Formula & System & Theory & Remark & Vertical charge transition level above the Ge VBM (charge 0 → +1) [eV] & E$_{rel}$ (q: 0 → +1, after the vertical transition) [eV] & ΔQ = (Σ m$_{i}$ ΔR_i²)^½ between charge states +1 and 0 [amu^½ Å] \\
\hline
interstitial H near the GeO$_{2}$/Ge(110) interface & 0.9 Å into the amorphous GeO2 from interface 2, bonded to 1 O at charge +1, bonded to 1 O at charge -1 & HSE & one site in one model; one charge is only metastable; the H stays a proton, with its electrons on the stack's own atoms; this method missed its lab check; includes rebonding & 0.22 & 0.57 & 5.7 \\
interstitial H near the HfO$_{2}$/Ge(001) interface & 1.2 Å into the Ge from interface 2, the lower (001) face of Ge against HfO2, bonded to 1 O at charge +1, bonded to 1 O at charge -1 & HSE & one site in one model; one charge is only metastable; includes a wider rearrangement of the stack; its depth differs with its charge; this method missed its lab check; includes rebonding & 0.01 & 0.94 & 24.2 \\